the reaction Mo(OH)* → MoO* + H* on Mo(110)
functional: rev-vdW-DF2
breaking O-H bond distance at the TS: 1.20 Å
rigid-slab imaginary frequency at the first-order saddle point, given as a positive number: 1285 cm⁻¹
net Bader charge on the adsorbate in the activated complex: -0.62 e
ZPE correction to E_a,fwd: -0.17 eV